When Sn substituting for In (next to 2 As and 2 P) in In2Ga5P6As [P1] (1 in 4) is calculated with r2SCAN+rVV10 (remark: doubtful), the substitutional energy is 1.46 eV.

We ran PET-OMat-S (machine-learned potential) on the point defect Au_Ge in orthorhombic Cu2GeS3 [Imm2] (sublattice concentration 1/5) and found that its substitutional energy is 1.31 eV.